First-principles data

| Crystal | Symmetry | Theory | Bulk modulus B_0 [GPa] |
|---|---|---|---|
| Hg₂Br₃I | Cm, monoclinic | SevenNet-l3i5+D3(BJ) (machine-learned potential) | 9 |
| cadmium zinc telluride (Cd₃Zn₂Te₅) | R3m, rhombohedral | PET-MAD-S 1.6+D3(BJ) (machine-learned potential) | 43 |